Computed values

Within r2SCAN, Mg solute in Cu at 800 K is found to have a grain boundary segregation free energy of -0.442 eV, a lowest site segregation energy ΔE_seg of -0.618 eV and a solute misfit volume of 5.38 Å³.

Ni solute in Al at 600 K was studied in r2SCAN, where its grain boundary segregation free energy equals -0.637 eV, its lowest site segregation energy ΔE_seg equals -0.988 eV and its solute misfit volume equals -9.05 Å³.

Within r2SCAN, Sn solute in Cu at 550 K is found to have a grain boundary segregation free energy of -0.613 eV, a lowest site segregation energy ΔE_seg of -1.01 eV and a solute misfit volume of 10.6 Å³.

O solute in Cu at 900 K was studied in r2SCAN, where its grain boundary segregation free energy equals -0.751 eV, its lowest site segregation energy ΔE_seg equals -1.21 eV and its solute misfit volume equals 11.5 Å³.

Within r2SCAN, Ge in Cu at 850 K is found to have a grain boundary segregation free energy of -0.377 eV, a lowest site segregation energy ΔE_seg of -0.565 eV and a solute misfit volume of 3.68 Å³.

Within r2SCAN, La solute in Ni at 500 K is found to have a grain boundary segregation free energy of -2.32 eV, a lowest site segregation energy ΔE_seg of -2.54 eV and a solute misfit volume of 16.3 Å³.

Within r2SCAN, P solute in Al at 400 K is found to have a grain boundary segregation free energy of -0.613 eV, a lowest site segregation energy ΔE_seg of -0.778 eV and a solute misfit volume of -1.71 Å³.

Within r2SCAN, C in Ag at 850 K is found to have a grain boundary segregation free energy of -0.132 eV, a lowest site segregation energy ΔE_seg of -0.491 eV and a solute misfit volume of 10.6 Å³.

Within r2SCAN, Ru in Ni at 900 K is found to have a grain boundary segregation free energy of -0.238 eV, a lowest site segregation energy ΔE_seg of -0.385 eV and a solute misfit volume of 4.19 Å³.

Within r2SCAN, P in Cu at 750 K is found to have a grain boundary segregation free energy of -0.839 eV, a lowest site segregation energy ΔE_seg of -1.05 eV and a solute misfit volume of 1.30 Å³.

Sb solute in Ni at 600 K was studied in r2SCAN, where its grain boundary segregation free energy equals -0.712 eV, its lowest site segregation energy ΔE_seg equals -0.977 eV and its solute misfit volume equals 8.54 Å³.

Within r2SCAN, Os solute in Al at 700 K is found to have a grain boundary segregation free energy of -0.486 eV, a lowest site segregation energy ΔE_seg of -0.595 eV and a solute misfit volume of -7.95 Å³.